Calculated properties

Crystal  Space group  System  Method  Remark  Isotropic ²⁹Si hyperfine parameter A_iso [MHz]  ²⁹Si anisotropic hyperfine parameter b (with A∥ = a + 2b) [MHz]
diamond cubic Si  -  Te_Si–C_Si pair, charge +1, spin 1/2, about C3v symmetry, nucleus: Si with 4 Si at 2.36 Å, 9.24 Å from the atom with the most spin, mean of 3 alike  DD-PBE0 on HSE06 geometries  sensitive to the k-mesh; the isotropic part lacks core polarization  -5.20  -0.28
4H-SiC  P63mc, No. 186  Nb_Si, 4H polytype, charge 0, spin 1/2, on the quasi-cubic site of Si, about C1 symmetry, nucleus: Si with 4 C at 1.86 to 1.91 Å, 3.02 Å from the atom with the most spin  PBEsol on HSE06 geometries  not fully relaxed; the isotropic part lacks core polarization  -45.3  -1.02